Relaxed structures from a DFT study of a regular Si-N bond near the interface of Si3N4 on Si(001)

They can include metastable forms and reference structures, such as a clean host or a free molecule. Learned potentials proposed many of the starting structures, and made any amorphous part.

A reaction's end (H20N72Si163), relaxed in HSE06:
255
Lattice="11.5491 0 0 0 11.5491 0 0.5542 0.4135 28.1478" pbc="T T T"
H 7.252 2.592 0.04
Si 6.553 8.922 0.04
N 6.911 3.558 0.072
N 11.432 5.015 0.12
N 6.538 10.603 0.145
H 0.109 5.992 0.257
N 4.058 3.936 0.471
N 4.136 0.193 0.578
Si 9.689 0.451 0.792
Si 9.94 4.564 0.986
Si 9.714 8.473 0.963
Si 2.503 3.457 1.153
Si 5.659 3.812 1.226
Si 2.531 11.509 1.246
Si 2.817 7.716 1.357
Si 5.624 11.396 1.417
Si 5.209 7.825 1.568
Si 9.959 2.364 2.21
Si 2.132 5.651 2.357
Si 9.777 6.395 2.381
Si 5.886 5.808 2.531
Si 9.626 10.205 2.484
Si 5.985 1.909 2.572
Si 2.158 9.632 2.593
Si 2.269 1.8 2.711
Si 5.707 9.672 2.945
Si 8.031 2.155 3.723
Si 0.188 6.051 3.709
Si 0.195 2.145 3.784
Si 7.88 6.05 3.78
Si 0.092 9.877 3.775
Si 3.966 5.77 3.903
Si 7.822 9.846 3.958
Si 4.147 1.927 4.061
Si 3.833 9.734 4.235
Si 0.177 4.103 5.113
Si 7.927 4.074 5.118
Si 0.166 7.922 5.149
Si 0.161 0.222 5.196
Si 7.893 0.268 5.229
Si 7.853 7.885 5.248
Si 4.044 3.923 5.311
Si 3.946 7.698 5.329
Si 4.004 0.123 5.503
Si 9.824 4.054 6.521
Si 9.807 0.178 6.606
Si 2.057 4.027 6.567
Si 6.02 4.029 6.565
Si 2.018 7.846 6.622
Si 5.929 7.838 6.604
Si 9.808 7.856 6.56
Si 2.008 0.203 6.692
Si 6.013 0.185 6.69
Si 9.809 2.149 7.922
Si 9.809 5.945 7.941
Si 5.976 2.146 7.985
Si 2.033 2.153 7.992
Si 2.049 5.929 7.964
Si 5.966 5.93 7.963
Si 2.064 9.768 7.979
Si 5.971 9.755 7.979
Si 9.804 9.767 7.956
Si 7.907 2.15 9.322
Si 4.005 2.155 9.297
Si 7.884 5.947 9.317
Si 11.707 5.931 9.342
Si 4.005 5.956 9.287
Si 7.883 9.738 9.345
Si 4.017 9.774 9.308
Si 11.682 2.151 9.355
Si 11.714 9.745 9.357
Si 4.015 0.185 10.596
Si 7.889 0.183 10.606
Si 11.712 0.175 10.63
Si 3.996 4.071 10.682
Si 7.878 4.066 10.72
Si 11.712 4.061 10.747
Si 4.012 7.845 10.7
Si 7.869 7.818 10.744
Si 11.723 7.817 10.751
Si 5.947 0.223 11.924
Si 2.102 0.204 11.957
Si 5.912 4.086 12.046
Si 9.795 11.672 11.97
Si 2.109 4.08 12.098
Si 9.794 4.073 12.097
Si 2.117 7.83 12.123
Si 5.914 7.828 12.104
Si 9.793 7.784 12.112
Si 5.88 2.126 13.314
Si 9.805 2.059 13.269
Si 2.072 9.856 13.33
Si 5.974 9.871 13.279
Si 2.145 2.102 13.352
Si 9.792 9.76 13.358
Si 2.139 5.931 13.602
Si 5.879 5.912 13.563
Si 9.8 5.919 13.598
Si 7.852 2.022 14.529
Si 11.728 2.025 14.592
Si 4.044 10.021 14.573
Si 7.859 9.741 14.682
Si 11.707 9.78 14.712
Si 4.023 2.19 14.79
Si 7.809 5.847 14.925
Si 11.762 5.927 14.988
Si 4.024 5.921 15.117
Si 7.849 11.725 15.926
Si 4.118 8.218 15.973
Si 11.646 11.728 16.017
Si 4.014 0.279 16.128
Si 7.865 3.739 16.08
Si 11.72 3.792 16.096
Si 7.771 7.871 16.15
Si 11.842 7.983 16.244
Si 3.994 3.801 16.571
H 9.622 9.812 17.112
Si 9.689 0.684 17.275
Si 9.8 3.153 17.279
Si 9.745 8.322 17.299
Si 2.358 8.684 17.397
Si 6.03 11.704 17.392
Si 1.993 11.789 17.399
Si 5.903 8.532 17.465
Si 6.169 3.211 17.646
Si 1.809 3.307 17.733
N 6.082 10.134 18.174
N 2.115 10.249 18.256
N 1.629 1.642 18.477
N 6.278 1.552 18.461
N 2.769 7.435 18.546
N 5.646 7.379 18.738
H 6.372 6.672 18.804
N 9.811 3.994 18.866
N 6.649 4.334 18.938
N 1.34 4.521 18.942
H 11.586 7.194 18.884
H 6.819 10.097 18.886
N 4.02 5.097 19.433
Si 4.174 6.832 19.409
N 11.143 9.894 19.426
Si 9.943 11.159 19.388
Si 1.355 7.335 19.535
Si 9.834 8.725 19.604
Si 8.23 4.071 19.659
Si 11.335 4.243 19.758
Si 1.253 10.152 19.787
Si 0.792 1.367 20.044
N 8.766 10.085 20.109
N 10.683 0.87 20.216
Si 6.423 1.699 20.22
Si 5.375 4.303 20.188
Si 2.474 4.896 20.262
H 10.065 1.645 20.424
N 1.635 8.732 20.546
N 7.828 2.637 20.611
N 5.113 2.709 20.71
N 0.51 2.924 20.657
N 1.743 6.333 20.813
N 1.605 11.538 20.802
H 4.003 10.254 20.873
N 9.316 7.777 20.976
H 6.156 8.679 21.018
N 8.402 5.066 21.062
N 4.154 7.168 21.182
N 10.953 5.063 21.267
N 6.005 0.571 21.51
Si 2.578 7.721 21.527
H 6.526 5.796 21.594
Si 8.369 9.233 21.589
N 5.788 5.109 21.657
Si 9.603 6.165 21.668
N 6.643 9.235 21.717
N 3.098 4.377 21.809
N 3.999 10.405 21.881
Si 11.25 3.483 22.044
Si 8.32 3.611 21.979
Si 4.897 1.795 22.164
Si 4.289 5.7 22.206
Si 2.662 11.478 22.226
Si 5.711 10.574 22.283
N 3.182 1.578 22.363
N 9.784 2.768 22.372
H 11.62 8.746 22.468
Si 2.513 3.109 22.832
H 11.014 11.609 22.814
N 11.321 7.971 23.047
N 2.414 8.078 23.112
N 0.832 3.052 23.214
N 8.982 9.562 23.218
N 9.281 6.454 23.392
N 8.021 3.855 23.68
N 5.446 2.017 23.83
Si 9.828 8.107 23.811
N 2.096 10.845 23.799
N 10.889 11.549 23.822
N 8.22 0.957 23.888
Si 9.099 2.436 23.906
N 4.228 5.933 23.914
Si 1.112 7.43 23.938
N 6.055 10.8 23.995
N 1.372 5.79 24.109
H 4.435 7.926 24.207
Si 9.232 11.094 24.189
Si 2.669 9.253 24.308
N 3.087 3.519 24.377
Si 6.579 0.849 24.453
Si 8.414 5.369 24.464
H 0.616 5.279 24.553
N 4.301 8.816 24.675
Si 12.001 2.758 24.839
Si 2.839 5.194 24.75
Si 0.802 11.55 24.772
N 7.043 6.299 24.89
N 10.294 2.57 25.047
Si 5.5 5.628 25.017
Si 4.463 2.773 25.077
N 1.407 8.444 25.322
Si 5.551 9.759 25.29
N 1.291 1.491 25.54
N 10.1 8.407 25.539
N 5.248 4.12 25.791
H 7.566 3.05 25.858
N 11.973 4.088 25.917
N 8.806 10.826 25.86
N 9.174 4.995 25.998
H 8.126 2.658 26.143
N 11.892 10.721 26.141
N 6.526 0.889 26.195
Si 10.319 3.781 26.226
Si 11.66 9.047 26.249
N 3.918 1.705 26.318
N 6.978 8.834 26.289
Si 6.768 7.068 26.445
Si 8.819 9.217 26.351
N 2.832 5.324 26.492
N 4.7 10.522 26.53
N 5.197 6.501 26.564
Si 2.303 1.712 26.95
Si 4.996 0.572 27.005
H 3.975 9.968 26.961
Si 7.972 11.893 27.047
Si 4.455 5.046 27.073
Si 1.44 4.568 27.175
H 10.185 3.261 27.591
Si 8.615 5.117 27.678
N 7.777 6.592 27.706
Si 11.982 11.079 27.819
N 8.996 1.302 27.909
N 2.08 3.177 27.95
N 11.592 9.257 28.016
N 2.017 11.885 28.008
H 8.378 7.329 28.063
H 2.987 8.308 28.077
N 8.841 8.99 28.059

A reaction's end (H20N72Si163), relaxed in HSE06:
255
Lattice="11.5491 0 0 0 11.5491 0 0.5542 0.4135 28.1478" pbc="T T T"
N 8.484 0.78 0.041
Si 6.557 9.085 0.016
N 6.492 10.757 0.026
H 7.269 2.618 0.086
N 6.902 3.572 0.063
N 11.44 5.013 0.135
H 0.144 5.975 0.314
N 4.06 3.959 0.471
N 4.115 0.213 0.57
Si 9.765 0.384 0.982
Si 9.946 4.543 0.982
Si 9.717 8.478 0.968
Si 2.507 3.464 1.148
Si 5.66 3.842 1.227
Si 2.527 11.523 1.247
Si 2.842 7.736 1.351
Si 5.639 11.46 1.37
Si 5.24 7.884 1.521
Si 9.998 2.37 2.265
Si 2.148 5.668 2.352
Si 9.772 6.383 2.368
Si 5.899 5.854 2.504
Si 5.992 1.942 2.573
Si 2.184 9.641 2.598
Si 9.704 10.135 2.58
Si 2.273 1.815 2.716
Si 5.751 9.725 2.905
Si 8.041 2.162 3.73
Si 0.198 6.058 3.701
Si 0.224 2.163 3.828
Si 7.883 6.058 3.779
Si 0.154 9.849 3.833
Si 3.986 5.795 3.889
Si 7.839 9.844 3.976
Si 4.157 1.946 4.061
Si 3.881 9.754 4.215
Si 0.199 4.124 5.133
Si 7.935 4.081 5.121
Si 0.185 0.225 5.216
Si 7.909 0.275 5.235
Si 0.195 7.901 5.18
Si 4.061 3.945 5.303
Si 3.971 7.718 5.319
Si 7.861 7.885 5.259
Si 4.023 0.135 5.499
Si 9.834 4.066 6.524
Si 9.822 0.183 6.613
Si 2.082 4.047 6.575
Si 6.03 4.037 6.568
Si 2.051 7.843 6.632
Si 5.941 7.838 6.613
Si 9.82 7.859 6.568
Si 2.033 0.207 6.701
Si 6.027 0.19 6.693
Si 9.82 2.157 7.923
Si 9.817 5.95 7.95
Si 2.052 2.162 7.992
Si 5.987 2.152 7.986
Si 2.075 5.935 7.98
Si 5.974 5.932 7.971
Si 2.079 9.77 7.984
Si 5.981 9.759 7.982
Si 9.814 9.771 7.961
Si 4.018 2.158 9.302
Si 7.917 2.155 9.323
Si 7.893 5.95 9.324
Si 11.72 5.936 9.344
Si 4.022 5.956 9.305
Si 7.891 9.741 9.348
Si 4.029 9.775 9.315
Si 11.695 2.157 9.352
Si 11.725 9.748 9.358
Si 4.021 0.188 10.599
Si 7.894 0.187 10.607
Si 11.72 0.18 10.628
Si 4.006 4.069 10.692
Si 7.884 4.068 10.724
Si 11.721 4.065 10.747
Si 4.021 7.848 10.709
Si 7.874 7.821 10.748
Si 11.731 7.82 10.753
Si 5.952 0.224 11.926
Si 2.106 0.206 11.959
Si 9.802 11.674 11.968
Si 2.115 4.08 12.102
Si 5.919 4.084 12.053
Si 9.802 4.075 12.096
Si 2.122 7.83 12.127
Si 5.921 7.829 12.11
Si 9.8 7.785 12.112
Si 5.882 2.125 13.318
Si 9.808 2.061 13.268
Si 2.072 9.857 13.33
Si 5.976 9.872 13.282
Si 2.145 2.102 13.355
Si 9.794 9.76 13.355
Si 2.141 5.93 13.605
Si 5.881 5.912 13.567
Si 9.803 5.92 13.598
Si 7.855 2.021 14.527
Si 11.727 2.024 14.596
Si 4.043 10.02 14.573
Si 7.861 9.738 14.68
Si 11.706 9.779 14.711
Si 4.022 2.189 14.792
Si 7.811 5.845 14.924
Si 11.762 5.923 14.989
Si 4.023 5.919 15.119
Si 7.847 11.722 15.92
Si 4.112 8.218 15.973
Si 11.64 11.724 16.018
Si 4.006 0.277 16.128
Si 7.863 3.739 16.077
Si 11.714 3.789 16.101
Si 7.766 7.868 16.147
Si 11.838 7.98 16.241
Si 3.989 3.8 16.573
H 9.615 9.804 17.12
Si 9.682 0.678 17.275
Si 9.791 3.149 17.284
Si 9.741 8.313 17.294
Si 2.349 8.682 17.396
Si 6.025 11.701 17.379
Si 1.984 11.785 17.401
Si 5.897 8.532 17.463
Si 6.166 3.213 17.639
Si 1.801 3.3 17.737
N 6.077 10.134 18.168
N 2.102 10.245 18.259
N 6.275 1.552 18.443
N 1.615 1.634 18.48
N 2.758 7.434 18.547
N 5.64 7.383 18.742
H 6.362 6.672 18.803
N 9.799 3.988 18.871
N 6.646 4.332 18.937
N 1.332 4.513 18.947
H 11.575 7.184 18.883
H 6.814 10.097 18.88
N 4.011 5.103 19.426
Si 4.165 6.835 19.408
N 11.128 9.879 19.428
Si 9.925 11.142 19.382
Si 1.344 7.329 19.534
Si 9.826 8.701 19.6
Si 8.22 4.057 19.669
Si 11.323 4.234 19.76
Si 1.236 10.143 19.787
Si 0.768 1.358 20.043
N 8.749 10.058 20.099
N 10.66 0.852 20.219
Si 6.403 1.694 20.199
Si 5.365 4.304 20.177
Si 2.469 4.896 20.259
H 10.041 1.628 20.421
N 1.618 8.725 20.547
N 7.813 2.616 20.609
N 5.092 2.708 20.678
N 0.485 2.911 20.655
N 1.731 6.327 20.813
N 1.577 11.528 20.804
H 3.956 10.242 20.859
N 9.293 7.749 20.972
H 6.112 8.654 21.005
N 8.386 5.036 21.085
N 4.141 7.17 21.182
N 10.941 5.054 21.267
N 5.965 0.562 21.474
Si 2.562 7.715 21.527
N 5.776 5.105 21.649
H 6.533 5.773 21.596
Si 8.331 9.195 21.559
Si 9.588 6.138 21.675
N 6.608 9.22 21.691
N 3.098 4.381 21.806
N 3.966 10.396 21.867
Si 11.232 3.473 22.045
Si 8.302 3.572 21.992
Si 4.867 1.798 22.129
Si 4.285 5.702 22.205
Si 5.679 10.569 22.249
Si 2.64 11.48 22.221
N 3.156 1.58 22.343
N 9.771 2.753 22.382
H 11.595 8.746 22.486
Si 2.511 3.117 22.826
H 11.072 11.568 22.765
N 11.301 7.966 23.06
N 2.393 8.074 23.113
N 0.836 3.072 23.202
N 8.942 9.526 23.198
N 9.274 6.419 23.406
N 7.99 3.8 23.701
N 8.189 0.911 23.781
N 5.42 2.041 23.781
Si 9.805 8.075 23.818
N 2.085 10.844 23.802
N 10.897 11.508 23.766
Si 9.084 2.393 23.923
N 4.224 5.937 23.912
Si 1.098 7.433 23.95
N 6.026 10.807 23.954
Si 9.223 11.081 24.034
N 1.356 5.797 24.143
H 4.443 7.935 24.158
Si 2.668 9.255 24.298
Si 6.541 0.864 24.397
N 3.073 3.52 24.381
Si 8.392 5.316 24.472
H 0.606 5.289 24.603
N 4.3 8.812 24.645
Si 12.03 2.774 24.828
Si 2.838 5.198 24.756
Si 0.788 11.55 24.77
N 7.049 6.3 24.885
N 10.341 2.518 24.995
Si 5.5 5.639 25.019
Si 4.464 2.776 25.074
N 1.397 8.473 25.322
Si 5.526 9.787 25.26
N 1.293 1.483 25.526
N 10.082 8.419 25.544
N 5.23 4.137 25.789
N 8.965 10.909 25.843
N 11.936 4.068 25.947
N 9.13 4.877 25.989
N 6.44 0.891 26.116
H 8.453 1.907 26.076
Si 10.28 3.664 26.235
N 7.006 8.901 26.235
N 11.799 10.753 26.156
H 9.932 11.126 26.163
N 3.907 1.701 26.304
Si 11.653 9.049 26.26
Si 6.784 7.106 26.426
Si 8.803 9.226 26.355
N 2.823 5.334 26.496
N 4.647 10.503 26.506
N 5.213 6.526 26.564
Si 2.305 1.711 26.94
Si 4.977 0.546 26.992
Si 8.015 0.737 26.955
H 3.953 9.921 26.951
Si 4.453 5.068 27.073
Si 1.43 4.564 27.179
H 10.112 3.101 27.579
N 7.845 6.621 27.64
Si 8.621 5.105 27.656
N 2.086 3.174 27.947
Si 12.001 11.068 27.866
N 11.607 9.242 28.019
N 2.026 11.875 27.992
H 8.344 7.348 28.134
H 2.988 8.332 28.076
N 8.838 9.088 28.061
